Task: estimate the DFT (PBEsol) result for KHS [Pmc2_1].
Answer: mean atomic volume 30.7 Å³/atom

Task: estimate the PET-OMat-S (machine-learned potential) result for W3Ta2Si10 [C2/m].
Answer: mean atomic volume 14.1 Å³/atom

Q: What does hybrid DFT (HSE06) give for the (100) surface plane of GaInYN3 [P2_1] (thickness t = 10.6 Å)?
A: The avg. NN distance rNN is 1.986 angstrom, the slab thickness between the outermost nuclei is 9.080 angstrom and the shortest interatomic distance d_min is 1.835 angstrom.

Task: estimate the DFT (r2SCAN) result for the (010) surface plane of InSc2Y3N6 [Cmmm] (thickness t = 21.3 Å).
Answer: electron affinity χ 2.80 eV

Q: What does DFT (PBEsol) give for the (11-20) surface plane of Zn2CdMgTe4 [R3m] (thickness t = 4.4 Å)?
A: The surface energy per unit area is 0.26 J/m^2.

Q: What does DFT-LDA give for the (010) surface plane of Ga2TiF8 [C2/m] (thickness t = 3.4 Å)?
A: The ionization potential (IP) is 7.44 eV.

Q: What does DFT (r2SCAN) give for a C-on-N substitution (CN) in PtFe3N [R-3m] (on 1 of 7 sublattice sites)?
A: The substitutional energy is 0.93 eV.

Task: estimate the hybrid DFT (HSE06) result for the (110) surface plane of AlNb2Ta [P4/mmm] (thickness t = 7.2 Å) (remark: doubtful: it includes the strain energy of another functional's geometry).
Answer: surface energy per unit area 2.44 J/m^2

Q: What does hybrid DFT (HSE06) give for an Y-on-Sc substitution (YSc) in NbSc2LiN4 [Fmm2] (on 1 of 8 sublattice sites)?
A: The calculated largest energy gap near the Fermi level is 1.743 eV and the calculated highest occupied to lowest unoccupied eigenvalue gap is 1.743 eV.

Task: estimate the EAM (force field) result for Al4CuTi5 [P4/mmm].
Answer: mean atomic volume 16.8 Å³/atom

Task: estimate the DFT (PBEsol) result for Ba4AsBr5 [Immm].
Answer: electron band mass 0.47 m₀

Q: What does HSE06+D3(BJ) give for As substituting for S (site 1 of 4) in In3GaSe2S2 [Pm] (1 in 8) (remark: doubtful: it includes the strain energy of another functional's geometry)?
A: The substitutional energy is 2.13 eV.

Task: estimate the hybrid DFT (HSE06) result for a Br-on-P substitution (BrP) in wurtzite BP (6.25% Br doping) (remark: doubtful: the cell's symmetry or starting geometry may have kept it from a lower structure).
Answer: calculated largest energy gap near the Fermi level 0.983 eV and calculated highest occupied to lowest unoccupied eigenvalue gap 0.188 eV
Measurements on undoped BP (F-43m) find a band gap of 2.0 eV (298 K).

Q: What does hybrid DFT (HSE06) give for a slab model of the (11-20) surface of MoWGe2 (roughly 10 Å in thickness, outermost Ge sites occupied by Si)?
A: The DOS near EF (about ±0.2 eV) is 0.318 states/eV per atom.

Task: estimate the DFT (PBEsol) result for a slab model of the (11-20) surface of CuMg2Ca2 (approximately 8 Å thick, indexed in the unit cell of the ordered structure).
Answer: work function φ 3.35 eV

Task: estimate the DFT-LDA result for a Ge-on-Ga substitution (GeGa) in Ga4Zn3Ba [P4/mmm] (on 1 of 16 sublattice sites) (remark: doubtful: it includes the strain energy of another functional's geometry).
Answer: substitutional energy 0.00 eV